First-principles data

| Formula | Case | Functional | Remark | Result |
|---|---|---|---|---|
| SiBCN glass (H atomic fraction 8%, model stoichiometry Si28B24N54C8H10) | reaction Si-N + HF → Si-F + H-N of one molecule with one Si-N bond, attack on Si bonded to 3 N and 1 C, at one 1.86 Å bond chosen for a low-energy TS, the leaving N linking 3 Si with angles of 107° and 119° to that bond | r2SCAN+rVV10 | barely checked against measurements; the glass is a bond-switching model; this glass's gap and easiest reactions may be those of defects; probably about 0.2 eV too low, to judge by coupled cluster on molecules; the attacked bond doesn't fully break | transition-state energy (relative to the free gas and the empty glass) -0.74 eV; activation barrier (from the molecule's lowest state beside the bond) 0.17 eV |
| Cu2O(100) with 5.6 bridging OH/nm² (model of native copper oxide) | reaction O-H* + MoCl5 → O-MoCl4* + HCl, lateral cell area: 1.43 nm² | HSE06-D3(BJ)//r2SCAN+rVV10 | r2SCAN+rVV10 missed its lab check on barriers; a lower path may exist; its electronic state is in doubt | transition-state energy (relative to the separated reactants) -2.00 eV |
| a-SiO2 (4.1 OH/nm²) | reaction O-H* + HfCl4 → O-HfCl3* + HCl at a full inhibitor layer of benzotriazole (bound by benzotriazole + OH* → C6H4N3* + H2O; 2.1 per nm²), less one molecule per cell,, lateral cell area: 1.45 nm² | HSE06-D3(BJ)//r2SCAN+rVV10 | not checked against measurements; one patch of a glass that a learned potential made; the reference layer relaxed to a lower form; the slab has a lower form | transition-state energy (relative to the separated reactants) -0.16 eV; activation barrier (from the adsorbed state) 1.27 eV; shift of the transition-state energy by the inhibitor (inhibited less uninhibited surface, each at its best site) 0.58 eV; reaction energy (from the separated reactants to the adsorbed products) -0.44 eV; reaction energy (from the separated reactants to the separated products) -0.49 eV |
| bare Ru(0001) surface | reaction Mo(PhEt)2 → C16H19Mo* + H* (by C-H scission; Mo(PhEt)2 = bis(ethylbenzene)molybdenum), lateral cell area: 1.01 nm² | rev-vdW-DF2//r2SCAN+rVV10 | r2SCAN+rVV10 missed its lab check on barriers; a structure isn't fully relaxed; crowded by its periodic images | transition-state energy (relative to the separated reactants) -2.47 eV |
| a-Al2O3 (7.2 OH/nm²) | reaction HfCl4 → HfCl3* + Cl*, lateral cell area: 1.11 nm² | optB88-vdW//r2SCAN+rVV10 | r2SCAN+rVV10 missed its lab check on barriers; one patch of a glass that a learned potential made; other bonds change too; the slab has a lower form | transition-state energy (relative to the separated reactants) -2.25 eV |
| clean (001) surface of C54-TiSi2 | reaction Hf(OiPr)4 → Hf(OiPr)3* + OiPr* (with further changes of bonds; Hf(OiPr)4 = tetraisopropoxohafnium), lateral cell area: 1.57 nm² | rev-vdW-DF2//r2SCAN+rVV10 | r2SCAN+rVV10 missed its lab check on barriers; a higher saddle may lie on the way; a lower path may exist; other bonds change too; the slab has a lower form | transition-state energy (relative to the separated reactants) -3.13 eV |
| borophosphosilicate glass (BPSG) with 3 B and 2 P atoms per 14 Si atoms (Si28B6P4O75 cell) | reaction B-O + H2 → B-H + H-O of one molecule with one B-O bond, on average for 3 bonds taken as representative | PBE0-D3(BJ) on r2SCAN+rVV10 geometries | barely checked against measurements; the glass is a bond-switching model; probably about 0.2 eV too low, to judge by coupled cluster on molecules; at some sites the attacked bond doesn't fully break | transition-state energy (relative to the free gas and the empty glass) 2.08 eV; activation barrier (from the molecule's lowest state beside the bond) 2.19 eV |
| bare W(110) surface | reaction [C4H10O3P]H* + MoOCl4 → [C4H10O3P]MoOCl3* + HCl at a full inhibitor layer of butylphosphonic acid (bound by BuPO3H2 → PC4H10O3* + ½ H2; 5.4 per nm²), lateral cell area: 1.48 nm² | optB88-vdW//r2SCAN+rVV10 | not checked against measurements; from a constrained structure, not a true saddle; its electronic state is in doubt | transition-state energy (relative to the separated reactants) 1.11 eV |
| amorphous RuO2 film on Ru(0001) bearing 3.8 OH/nm² (model of the native oxide on Ru) | reaction Ru(tmm)(CO)3 → Ru(tmm)(CO)2* + CO (Ru(tmm)(CO)3 = tricarbonyl(trimethylenemethane)ruthenium) at a full inhibitor layer of butanethiol (bound by BuSH + OH* → C4H9S* + H2O; 3.8 per nm²), less one molecule per cell,, lateral cell area: 1.57 nm² | optB88-vdW//r2SCAN+rVV10 | not checked against measurements; a spectator ligand has slipped on or left its metal; an unconfirmed saddle; its electronic state is in doubt; one patch of a glass that a learned potential made; the reference layer relaxed to a lower form | transition-state energy (relative to the separated reactants) 1.88 eV; activation barrier (from the adsorbed state) 2.61 eV; shift of the transition-state energy by the inhibitor (inhibited less uninhibited surface, each at its best site) 1.59 eV |
| amorphous Na2Si2O5 | reaction Si-O + H2O → Si-OH + H-O of one molecule with one Si-O bond, at one 1.67 Å bond picked for a low product, with the attacked Si bonded to 4 O, and the leaving O to 2 Si and 1 Na at angles of 92° and 150° to the bond | rev-vdW-DF2 on r2SCAN+rVV10 geometries | barely checked against measurements; a learned potential made the glass; other bonds change too; probably about 0.2 eV too low, to judge by coupled cluster on molecules; the search is unsure in glasses with a metal | transition-state energy (relative to the free gas and the empty glass) 0.72 eV |
| a-Ta2O5 (4.7 OH/nm²) | reaction O-[C5H13O2Si]* + Hf(NMe2)4 → O-Hf(NMe2)3* + [C5H13O2Si]NMe2 (Hf(NMe2)4 = tetrakis(dimethylamido)hafnium) at a full inhibitor layer of trimethoxy(propyl)silane (bound by Si(nPr)(OMe)3 + H* → SiC5H13O2* + CH4O; 1.6 per nm²), lateral cell area: 1.27 nm² | r2SCAN+rVV10 | not checked against measurements; an unconfirmed saddle; one patch of a glass that a learned potential made; the slab has a lower form | transition-state energy (relative to the separated reactants) 0.77 eV; activation barrier (from the adsorbed state) 1.67 eV |
| bare Mo(110) surface | reaction Mo(PhEt)2 → Mo(PhEt)* + PhEt* (Mo(PhEt)2 = bis(ethylbenzene)molybdenum) at a full inhibitor layer of bis(dimethylamino)dimethylsilane (bound by SiMe2(NMe2)2 → SiC6H17N2* + ½ H2; 2.0 per nm²), lateral cell area: 1.54 nm² | r2SCAN+rVV10 | not checked against measurements; a higher saddle may lie on the way; a structure isn't fully relaxed; from a constrained structure, not a true saddle; the inhibitors move aside, over an unknown barrier | transition-state energy (relative to the separated reactants) 2.94 eV; shift of the transition-state energy by the inhibitor (inhibited less uninhibited surface, each at its best site) 6.20 eV |